Calculations on CdHgSe2 (space group P4/mmm) with HSE03 yield a density of electronic states g(E) within roughly 0.4 eV on either side of the Fermi level of 0.256 states/eV per atom and an ω_max(Γ) of the simulation cell of 153.1 cm^-1.
Calculations on In2Al4N5P (space group P3m1) (on the lattice of Ga2Al4N5P) with r2SCAN yield a density of electronic states g(E) within roughly 0.4 eV on either side of the Fermi level of 0.046 states/eV per atom.
With LDA, we obtain for tetragonal MnFe2In3 (space group P4/mmm) a density of electronic states g(E) within roughly 0.4 eV on either side of the Fermi level of 1.213 states/eV per atom, a spin polarization near EF of -57.49 % and a highest spin moment of any atom of 2.687 μ_B.
Calculations on tetragonal VGeS4 (space group I41md) with r2SCAN yield a density of electronic states g(E) within roughly 0.4 eV on either side of the Fermi level of 0.424 states/eV per atom and an ω_max(Γ) of the simulation cell of 416.4 cm^-1.